At the PBEsol, quasi-harmonic to first order level, orthorhombic Sc7Ge2Te2 (Imm2) shows a mean linear thermal expansion at 300 K by PBEsol of 12.5 10⁻⁶/K, a mean linear thermal expansion from 300 to 1000 K by PBEsol of 13.2 10⁻⁶/K, a mean Grüneisen parameter at 300 K by PBEsol of 1.58 and a thermal pressure coefficient at 300 K by PBEsol of 2.93 MPa/K.
According to PBEsol, quasi-harmonic to first order, Mg2Co5B4 (Fmmm) has a mean linear thermal expansion at 300 K by PBEsol of 7.5 10⁻⁶/K, a mean linear thermal expansion from 300 to 1000 K by PBEsol of 8.9 10⁻⁶/K, a mean Grüneisen parameter at 300 K by PBEsol of 1.21 and a thermal pressure coefficient at 300 K by PBEsol of 3.93 MPa/K.
According to PBEsol, quasi-harmonic to first order, orthorhombic Zn5Cr (Cmmm) has a mean linear thermal expansion at 300 K by PBEsol of 20.3 10⁻⁶/K, a mean Grüneisen parameter at 300 K by PBEsol of 2.01 and a thermal pressure coefficient at 300 K by PBEsol of 5.87 MPa/K.
At the PBEsol, quasi-harmonic to first order level, Mn2Fe3Al4 (P-3m1) shows a mean linear thermal expansion at 300 K by PBEsol of 17.5 10⁻⁶/K, a mean linear thermal expansion from 300 to 1000 K by PBEsol of 19.2 10⁻⁶/K, a mean Grüneisen parameter at 300 K by PBEsol of 2.27 and a thermal pressure coefficient at 300 K by PBEsol of 7.13 MPa/K.
At the PBEsol, quasi-harmonic to first order level, Th3P4-type Nd3Te4 shows a mean linear thermal expansion at 300 K by PBEsol of 17.0 10⁻⁶/K, a mean linear thermal expansion from 300 to 1000 K by PBEsol of 17.4 10⁻⁶/K, a mean Grüneisen parameter at 300 K by PBEsol of 2.22 and a thermal pressure coefficient at 300 K by PBEsol of 3.10 MPa/K.
According to PBEsol, quasi-harmonic to first order, hexagonal AlSc2 (P63/mmc) has a mean linear thermal expansion at 300 K by PBEsol of 11.0 10⁻⁶/K, a mean linear thermal expansion from 300 to 1000 K by PBEsol of 11.7 10⁻⁶/K, a mean Grüneisen parameter at 300 K by PBEsol of 1.242 and a thermal pressure coefficient at 300 K by PBEsol of 2.38 MPa/K.
At the PBEsol, quasi-harmonic to first order level, monoclinic Pd7Fe5 (C2/m) shows a mean linear thermal expansion at 300 K by PBEsol of 10.47 10⁻⁶/K, a mean linear thermal expansion from 300 to 1000 K by PBEsol of 10.9 10⁻⁶/K, a mean Grüneisen parameter at 300 K by PBEsol of 1.99 and a thermal pressure coefficient at 300 K by PBEsol of 5.91 MPa/K.
At the PBEsol, quasi-harmonic to first order level, cubic AlFe4Zr (F-43m) shows a mean linear thermal expansion at 300 K by PBEsol of 7.53 10⁻⁶/K, a mean linear thermal expansion from 300 to 1000 K by PBEsol of 8.0 10⁻⁶/K, a mean Grüneisen parameter at 300 K by PBEsol of 1.38 and a thermal pressure coefficient at 300 K by PBEsol of 4.12 MPa/K.
According to PBEsol, quasi-harmonic to first order, Tb4Bi3 (I-43d) has a mean linear thermal expansion at 300 K by PBEsol of 12.9 10⁻⁶/K, a mean linear thermal expansion from 300 to 1000 K by PBEsol of 13.3 10⁻⁶/K, a mean Grüneisen parameter at 300 K by PBEsol of 1.70 and a thermal pressure coefficient at 300 K by PBEsol of 2.50 MPa/K.